Calculated properties

hybrid DFT (HSE06) run on diamond cubic elemental silicon, Bi_Si–C_Si center, charge 0, spin 1/2, about C3v symmetry, nucleus: Si with 4 Si at 2.35 to 2.36 Å, 9.35 Å from the atom with the most spin, mean of 3 alike (remark: rough, as it's sensitive to the k-mesh; the isotropic part lacks core polarization) finished: smallest-magnitude principal value of the ²⁹Si hyperfine tensor = -11.0 MHz, middle principal silicon-29 HFC value by magnitude = -11.2 MHz, ²⁹Si A-tensor eigenvalue of greatest magnitude = -11.5 MHz
r2SCAN+rVV10 run on a bilayer of BiTeCl (Te-Bi-Cl from the bottom) sliding from AbC AcB to AbC BaC stacking, sites lettered from the bottom, anions in capitals finished: in-plane lattice constant held at the single-layer value = 4.247 Å
DD-RSH-CAM run on orthorhombic diantimony triselenide [Pnma], Clᵢ defect finished: d_min(Cl–Sb), q = -1 = 2.82 Å
r2SCAN ΔSCF on r2SCAN+rVV10 geometries run on hydroxylated m-HfO₂(-111) slab with 2.3 singly coordinated and 2.3 bridge-bonded OH groups per nm² of surface, C atom (in C16H40N4Ta; bonded to N and 3 C) of reacted Ta(NtBu)(NEt2)3 (turned into C16H40N4Ta (with H from the slab, on O)), surface coverage 0.57 nm⁻² (remark: not checked against measurements; other products may be lower) finished: core-level C 1s binding-energy shift (relative to C bonded to N and 3 C in gaseous Ta(NtBu)(NEt2)3) = -0.07 eV, initial-state part of the C 1s shift (relative to C bonded to N and 3 C in gaseous Ta(NtBu)(NEt2)3) = 0.60 eV, final-state (screening) part of the C 1s shift (relative to C bonded to N and 3 C in gaseous Ta(NtBu)(NEt2)3) = -0.67 eV